Computed values

Q: What does HSE06 ΔSCF on r²SCAN+rVV10 geometries give for an N atom (in C6H16MoN3; bonded to 2 C and Mo) of the adsorbed product of the step O-Mo(NtBu)2(NMe2)* → O-Mo(NtBu)(NMe2)(NH)* + Me2C=CH2 (earlier: Mo(NtBu)2(NMe2)2 binds at O-H and loses NMe2 as HNMe2) on (101)-oriented α-cristobalite SiO₂ with a single-silanol surface concentration of 4.9 × 10¹⁴ cm⁻² (at a coverage of 0.61/nm²) (remark: not checked against measurements; the product may have lower forms)?
A: The core-level N 1s binding-energy shift (relative to N bonded to 2 C and Mo in gaseous Mo(NtBu)2(NMe2)2) is 1.05 eV.

Task: estimate the PBEsol ΔSCF on r²SCAN+rVV10 geometries result for an N atom (in C4H12NSi; bonded to 2 C and Si) of the adsorbed product of the step N-H* + SiH2(NEt2)2 → N-SiH2(NEt2)* + HNEt2 on (0001) face of beta-Si₃N₄ bearing 6.0 NH₂ and 6.0 NH species per square nanometre (at a coverage of 0.67/nm²) (remark: not checked against measurements; the product may have lower forms).
Answer: core-level N 1s binding-energy shift (relative to N bonded to 2 C and Si in gaseous SiH2(NEt2)2) -1.04 eV